DFT results

| crystal | symmetry | system | functional | remark | result | expt. |
|---|---|---|---|---|---|---|
| Ba₂LaNbS₆ | C2/m | (001) plane strained biaxially by +1.6% | PET-OMAD-S (machine-learned potential) | - | energy relative to the unstrained cell 1.757 meV/atom; mean in-plane stress, positive in tension 0.644 GPa | - |
| Cs2HgS2 | Pbam | - | r2SCAN | - | hole mass (harmonic mean over directions) 2.983 m_e | - |
| Ga₅P₂As₂Sb | R3m | - | MACE-MPA-0+D3(BJ) (machine-learned potential) | - | energy of formation -0.28 eV/atom | - |
| CaAl2TiO6 | I-42m | on the lattice of SrAl2TiO6 | PBEsol+U | - | calculated band gap 1.54 eV | - |
| cubic lead(II) titanate | Pm3̄m | - | LDA | - | energy of formation -2.67 eV/atom | PbTiO3 (macedonite, P4mm): formation enthalpy -1198.7 kJ/mol (298.15 K) |
| Sr2ZrTiO6 | I4/m | -1.5% uniaxial strain along [110] | r2SCAN | doubtful | mean electron mass 0.79 m_e | - |
| Li2Be2GeS | P4mm | - | PBE | - | volume 13.9 Å³/atom | - |
| 1T-hafnium(IV) selenide | P3̄m1 | (0001) plane strained biaxially by +1% | PET-OMat-S+D3(BJ) (machine-learned potential) | - | lowest optical phonon at the zone centre (negative if imaginary) 87.60 cm⁻¹ | - |